Simulation summary

crystal	case	functional	remark	total energy relative to the wurtzite structure [meV per formula unit]
zb-Al₀.₇₅Sc₀.₂₅N:Ca,Hf with Ca on 2.08% and Hf on 2.08% of cation sites	fully relaxed, single Al₃₄Sc₁₂HfCaN₄₈ SQS	r2SCAN	not checked against measurements	114.7
hexagonal Al₀.₇₅Sc₀.₂₅N (layered, basal planes fixed flat) with 6.25% Be cation-site occupancy and a compensating N-site vacancy fraction of 2.08%	fully relaxed, single Al₃₃Sc₁₂Be₃N₄₇ SQS	r2SCAN	not checked against measurements	130.7
zincblende Zn₀.₆₇Mg₀.₃₃O with 12.5% Ga and 6.25% charge-compensating vacancies on the cation sublattice	fully relaxed, single Zn₂₃Mg₁₆Ga₆O₄₈ SQS	r2SCAN	not checked against measurements	43.1
zb-Al₀.₆₇Sc₀.₃₃N:La with La on 16.7% of cation sites	fully relaxed, single Al₂₄Sc₁₆La₈N₄₈ SQS	r2SCAN+rVV10	not checked against measurements	121.3
layered hexagonal (held flat) AlN with Ga on 83.3% of the cation sites	stress-free, one quasi-random Ga40Al8N48 cell	HSE06 on r2SCAN+rVV10 geometries	not checked against measurements	462.9
h-BN-like GaN with 25% Gd substitution on the cation sublattice, layers constrained to be planar	fully relaxed, single Ga₃₆Gd₁₂N₄₈ SQS	r2SCAN+rVV10	not checked against measurements	336.0
zb-Al₀.₈₃Sc₀.₁₇N:Y with Y on 12.5% of cation sites	fully relaxed, single Al₃₄Sc₈Y₆N₄₈ SQS	HSE06 on r2SCAN+rVV10 geometries	not checked against measurements	107.6
zincblende AlN with 12.5% Zr and 4.17% charge-compensating vacancies on the cation sublattice	fully relaxed, single Al₄₀Zr₆N₄₈ SQS	r2SCAN+rVV10	not checked against measurements	84.6